At the SevenNet-l3i5 (machine-learned potential) level, ordered HgSe0.2Te0.8 (I-4m2) shows an elastic stiffness coefficient c44 of 17.50 GPa, a Poisson's ratio (Hill) of 0.348, an aggregate compressional wave velocity VP of 2.629 km s⁻¹, a vt (polycrystal) of 1.271 km s⁻¹ and a Debye temperature (elastic) of 129.2 K.
At the PBEsol level, the titanium vanadium oxide Ti3VO8 (Immm) (-1.5% biaxial strain in the (100) plane) shows a total magnetic moment per atom of 0.08 Bohr magnetons per atom.
At the DD-RSH-CAM level, ZrS2O6 (P-3m1) (on the lattice of ZrSe2O6) shows a calculated smallest direct gap of 6.083 eV.
At the r2SCAN level, Cs2Ca2PAs (P4mm) shows a polycrystalline shear modulus in the Voigt-Reuss-Hill approximation of 12.21 GPa, a VRH Young's modulus of 31.12 GPa, an elastic stiffness coefficient c11 of 48.88 GPa, an elastic stiffness coefficient c12 of 7.79 GPa and an elastic stiffness coefficient c13 of 14.78 GPa.
According to LDA, Be8CoIrAl2 intermetallic (P-4m2) has a calculated band-gap energy of 0.44 eV.
At the r2SCAN level, Pt4Co4Al intermetallic (I4/mmm) shows an average volume per atom of 13.4 A^3/atom.
According to SCAN, Zr6ZnBi2 intermetallic (P-62m) has an average DOS within approximately ±0.2 eV of the Fermi level of 0.540 states/eV per atom.
At the r2SCAN level, ordered Hf0.5Zr0.5Si (P4/mmm) (+1% uniaxial strain along [100]) shows an average DOS within approximately ±0.2 eV of the Fermi level of 0.211 states/eV per atom, an average electron speed at the Fermi level of 4.205 10⁵ m/s, an energy difference ΔE with respect to the unstrained lattice of 0.523 meV atom⁻¹ and an axial stress under uniaxial loading (tensile positive) of 0.858 GPa.
According to r2SCAN, the gold indium antimonide Au4In3Sb3 (P3m1) (-1% biaxial strain in the (0001) plane) has a strain component in the direction normal to (0001) of 1.186 %.
At the HISS level, the yttrium silicide YSi3 (I4/mmm) shows an average volume per atom of 17.4 A^3/atom.
At the PBEsol level, the sodium calcium tantalum oxide NaCa4Ta3O12 (Im-3m) shows a minimum optical phonon frequency ω_min at the Γ point (imaginary modes negative) of -228.6 cm^-1, an average electronic part of the relative permittivity of 4.696, a static refractive index n(0) averaged over directions of 2.167 and an optical anisotropy Δn (ne − no) of 0.000.
At the PBEsol level, Co3Ga2Al intermetallic (P4/mmm) shows an average volume per atom of 11.4 A^3/atom.